DFT results

Calculations on GaAl4Sb5 (Imm2, no. 44) with r²SCAN+rVV10 and r²SCAN yield a polaron effective mass m_p* (holes) of 0.36 m_0. Calculations on CdZnTe2 (I-42d, no. 122) with r²SCAN+rVV10 and r²SCAN yield a polaron effective mass m_p* (holes) of 0.59 m_0. Calculations on Zr3TiO8 (I-42m, no. 121) with r2SCAN yield a polaron effective mass m_p* (holes) of 4.9 m_0. Calculations on BaNd2BeO5 (P2_1/c, no. 14) with r2SCAN yield a polaron effective mass m_p* (holes) of 6.7 m_0. Calculations on Cd2Zn2Te3Se (C2, no. 5) with r²SCAN+rVV10 and r²SCAN yield a polaron effective mass m_p* (holes) of 0.41 m_0. Calculations on Ba2NbN3 (C2/c, no. 15) with r2SCAN yield a polaron effective mass m_p* (holes) of 4.1 m_0. With r²SCAN+rVV10 and r²SCAN, we obtain for Hg2CdS3 (Cmc2_1, no. 36) a polaron effective mass m_p* (holes) of 1.1 m_0. Calculations on molybdic oxide (MoO3) (P-1, no. 2) with r2SCAN yield a polaron effective mass m_p* (holes) of 9.6 m_0. Calculations on hafnium titanate (HfTiO4) (I4_1/a, no. 88) with r2SCAN yield a polaron effective mass m_p* (holes) of 4.7 m_0. With r2SCAN, we obtain for SrMg2WN4 (Pmn2_1, no. 31) a polaron effective mass m_p* (holes) of 3.4 m_0. Calculations on Sc3IrO6 (R-3) with r2SCAN yield a polaron effective mass m_p* (holes) of 8.9 m_0. Calculations on GaAl4P5 (Imm2, no. 44) with r2SCAN yield a polaron effective mass m_p* (holes) of 0.59 m_0.